Computed values

* diamond cubic Si in Fd-3m, C on Si's site next to interstitial F, charge 0, spin 1/2, about Cs symmetry, nucleus: Si with 4 Si at 2.33 to 2.39 Å, 2.39 Å from the atom with the most spin, mean of 2 alike: PBEsol on HSE06 geometries (remark: this charge is never the stable one; probably depends on the cell's size; the isotropic part lacks core polarization) ²⁹Si Fermi contact term -37.8 MHz, anisotropic ²⁹Si hyperfine constant b (A∥ = a + 2b) -1.74 MHz
* beta-Si3N4, N_Si defect, charge 0, spin 1/2, about C1 symmetry, nucleus: Si with 4 N at 1.71 to 1.77 Å, 2.63 Å from the atom with the most spin: HSE06 (remark: the isotropic part lacks core polarization) ²⁹Si Fermi contact term -30.5 MHz, anisotropic ²⁹Si hyperfine constant b (A∥ = a + 2b) -2.47 MHz
* 4H-SiC, Ta_i defect, 4H polytype, charge 0, spin 1/2, about C3v symmetry, nucleus: Si with 4 C at 1.86 to 2.00 Å and 1 Ta at 2.47 Å, 2.47 Å from the atom with the most spin, mean of 3 alike: r2SCAN on HSE06 geometries (remark: the isotropic part lacks core polarization) ²⁹Si Fermi contact term 5.33 MHz, anisotropic ²⁹Si hyperfine constant b (A∥ = a + 2b) -1.50 MHz
* alpha-quartz SiO2 in P3221, Fe on Si's site, charge +1, spin 3/2, about C2 symmetry, nucleus: Si with 4 O at 1.59 to 1.66 Å, 3.21 Å from the atom with the most spin, mean of 2 alike: r2SCAN on HSE06 geometries (remark: the isotropic part lacks core polarization) ²⁹Si Fermi contact term -11.2 MHz, anisotropic ²⁹Si hyperfine constant b (A∥ = a + 2b) -1.38 MHz